Simulation summary

Task: estimate the r2SCAN+rVV10 result for an N dangling bond bonded to two Si and one Ga, close to the interface of Si3N4 on polar GaN faces (1.1 Å into the amorphous Si3N4 from interface 1, the Ga face, (0001), of GaN against Si3N4, total charge 0, reaction: N-H + H′2 → N-H′ + HH′) (remark: one path at one site in one model; not checked against measurements).
Answer: forward barrier 2.96 eV, reverse barrier 2.96 eV and reaction energy (final less initial state) 0.00 eV

Task: estimate the r2SCAN result for a trivalent carbon defect bonded to three silicon atoms near the interface of SiO2 on the polar faces of 4H-SiC (0.8 Å into the 4H-SiC from interface 2, the C face, (000-1), of 4H-SiC against SiO2, total charge 0, reaction: C-H → bare C + H in a nearby bond) (remark: one path at one site in one model; the same calculation in HSE06 missed its lab check).
Answer: forward barrier 3.57 eV, reverse barrier 0.13 eV and reaction energy (final less initial state) 3.43 eV

Q: What does HSE06 give for an N dangling bond bonded to three Ga in the Al2SiO5/GaN(0001) interfacial region (1.1 Å into the GaN from interface 2, the N face, (000-1), of GaN against Al2SiO5, total charge +1, reaction: among the atoms of N-H + H on an anion, a step that breaks N-H, Al-O, O-H, O-Al, Al-O and Al-O and forms N-H, Al-O, O-Al, Al-O, O-Al and O-H) (remark: one path at one site in one model; a more direct path may be much lower; an end point may not be fully relaxed; more than one step, with one saddle converged; the path dips below its start; not checked against measurements)?
A: The forward barrier is 0.55 eV.

Task: estimate the HISS result for oxygen atom at a regular site near the amorphous HfO2/amorphous InGa3Zn2O8 interface (1.7 Å into the amorphous InGa3Zn2O8 from interface 2, total charge +1, reaction: O-H → H on another O, sought towards the channel's middle) (remark: one path at one site in one model; not checked against measurements).
Answer: forward barrier 0.50 eV, reverse barrier 1.15 eV and reaction energy (final less initial state) -0.65 eV

Task: estimate the HSE06 result for oxygen vacancy near the a-SiO2/a-InGaZnO4 interface (model 2) (5.4 Å into the amorphous SiO2 from interface 1, total charge 0, reaction: Si-Si + H2S → Si-SH + H-Si) (remark: one path at one site in one model; an end point may not be fully relaxed; not checked against measurements).
Answer: forward barrier 2.17 eV, reverse barrier 1.79 eV and reaction energy (final less initial state) 0.37 eV

Q: What does HISS give for a germanium dangling bond back-bonded to three germanium atoms near the interface of GeO2 with Ge(001) (0.9 Å into the Ge from interface 1, total charge 0, reaction: Ge-H + H′2 → Ge-H′ + HH′) (remark: one path at one site in one model; not checked against measurements)?
A: The forward barrier is 3.14 eV, the reverse barrier is 3.18 eV and the reaction energy (final less initial state) is -0.04 eV.

Q: What does HISS give for oxygen atom at a regular site near the amorphous HfO2/amorphous InGaZn4O7 interface (1.8 Å into the amorphous HfO2 from interface 2, total charge +1, reaction: O-H → H on another O, sought towards the channel's middle) (remark: one path at one site in one model; not checked against measurements)?
A: The forward barrier is 0.88 eV, the reverse barrier is 0.29 eV and the reaction energy (final less initial state) is 0.60 eV.

Task: estimate the HISS result for V_O defect in the interface region of a-Al2O3 on a-In3GaZn2O8 (2.2 Å into the amorphous Al2O3 from interface 1, total charge +2, reaction: H in the O vacancy + H on a nearby anion → the vacancy + H2) (remark: one path at one site in one model; the reactants have a lower arrangement; not checked against measurements).
Answer: forward barrier 1.00 eV and reaction energy (final less initial state) 0.75 eV